* HfSi<sub>2</sub>O<sub>6</sub> (C2, #5): r2SCAN volume per atom 15 A^3/atom
* HgZnS2 (P63mc), +0.8% uniaxial strain along [11-20]: PBEsol softest optical mode frequency at q = 0 (negative if unstable) 24.71 cm⁻¹
* Sb<sub>2</sub>S<sub>3</sub> (antimony trisulfide), two-dimensional crystal, +1.5% biaxial strain in its plane: PBEsol strain energy per atom 1.398 meV per atom, mean in-plane 2D stress (positive = tensile) 0.511 N/m
* InSb (indium antimonide) (Pa-3, #205): PBE+D3(BJ) D(E) averaged from about 0.4 eV below to about 0.4 eV above E<sub>F</sub> 0.176 states/eV per atom
* K<sub>2</sub>NaGaAs<sub>2</sub> (Ibam, #72): r2SCAN+D3(BJ) (remark: without LO-TO splitting) highest phonon wavenumber at q = 0 (without LO–TO splitting) 235 cm⁻¹
* SrMnSbF (P4/nmm, #129), -1.5% uniaxial strain along [001]: PBEsol computed bandgap energy 0.3 eV
* Li5Cl4Br (Immm), at 5 GPa: PET-OMAD-S (machine-learned potential) volume per atom 15 A^3/atom
* AgRu (P-6m2, #187): PBEsol volume per atom 15 A^3/atom
* Pb<sub>3</sub>Sb (Pmmm, #47): r2SCAN (remark: doubtful) average v<sub>F</sub> 7.464 10⁵ m/s
* rock-salt indium monoselenide (Fm-3m, #225): revPBE+D3(BJ) volume per atom 24 A^3/atom
* Sr2MnReO6 (Fm-3m): SCAN (remark: doubtful) total magnetic moment per atom 0.2 μ_B/atom; vs experiment: Sr2MnReO6 (double perovskite, P21/c): saturation moment per atom 0.28 μB (4.2 K, at 5 T)
* MnCoPt6 (P4mm), +1.5% uniaxial strain along [100]: PBEsol volume per atom 14 A^3/atom